Simulation summary

With RPBE-D3//r2SCAN+rVV10, we obtain for Cl adsorption on bare β-Ga₂O₃(010) (θ = 0.73 nm⁻²) (remark: not checked against measurements; the gap nearly closes, so it's sensitive to the cell and method; the surface is metastable, as it has a lower form) an E_ads (negative for stable adsorption) of -2.56 eV and an adsorption energy relative to ½ Cl₂ of -1.27 eV.

With ωB97M-V//r2SCAN+rVV10, we obtain for SiMe4 adsorbed on Si0.5Ge0.5(100)-(2×1), with one Cl on each dimer atom (coverage 0.82 × 10¹⁴ cm⁻², molecular state) (remark: not checked against measurements; one random arrangement of the alloy) an E_ads (negative for stable adsorption) of -0.32 eV.

With r2SCAN+rVV10, we obtain for (3-aminopropyl)triethoxysilane adsorbed on amorphous SiO2 with 4.1 OH per nm² (coverage 0.69 per nm², intact) (remark: this method missed its lab check; one small patch, and a learned potential made the glass; the surface is metastable, as it has a lower form) an E_ads (negative for stable adsorption) of -1.84 eV.

With rev-vdW-DF2//r2SCAN+rVV10, we obtain for RuCp2 adsorbed on amorphous HfO2 with 6.7 F per nm² (coverage 0.84 × 10¹⁴ cm⁻², molecular state) (remark: not checked against measurements; one small patch, and a learned potential made the glass; the surface is metastable, as it has a lower form) an E_ads (negative for stable adsorption) of -0.83 eV.